First-principles data

Cu3Rh in No. 194 | MS1 | formation energy 0.07 eV atom⁻¹
ScTi7 in No. 187 | r2SCAN meta-GGA | formation energy 0.03 eV atom⁻¹
BaIn2O4 in No. 182 | DFT (PBEsol) | formation energy -1.76 eV atom⁻¹
Zr2HfC2N in P-3m1 | AM05 (remark: doubtful: it includes the strain energy of another functional's geometry) | formation energy -1.28 eV atom⁻¹
Sr2ZrO3F2 in No. 129 | SevenNet-l3i5 (machine-learned potential) | formation energy -3.43 eV atom⁻¹
CdHg2Te3 in I-4m2 | PBEsol+D3(BJ) (remark: doubtful: it includes the strain energy of another functional's geometry) | formation energy -0.09 eV atom⁻¹
MgAu2SnSSe3 in Cm | optB88-vdW | formation energy -0.41 eV atom⁻¹
CaRhO6Br in No. 149 | DFT (PBEsol) | formation energy -0.95 eV atom⁻¹
AgGaZn5 in No. 123 | N12 | formation energy 0.09 eV atom⁻¹
Cd3Sc3As3SeS2 in No. 8 | WC (remark: doubtful: it includes the strain energy of another functional's geometry) | formation energy -0.75 eV atom⁻¹
Hf4FeNi in No. 123 | PET-OMat-S (machine-learned potential) | formation energy -0.23 eV atom⁻¹
Al2PSb in No. 166 | DFT-LDA (remark: doubtful: it includes the strain energy of another functional's geometry) | formation energy -0.19 eV atom⁻¹
PdAg8 in No. 139 | DFT-LDA | formation energy -0.03 eV atom⁻¹
CrCu2ScN in P4/mmm | DFT (PBEsol) | formation energy 0.08 eV atom⁻¹
hafnium diarsenide in No. 129 | SevenNet-l3i5 (machine-learned potential) | formation energy -0.77 eV atom⁻¹
Fe4Pd6ZnAg in No. 139 | DFT (PBEsol) | formation energy -0.11 eV atom⁻¹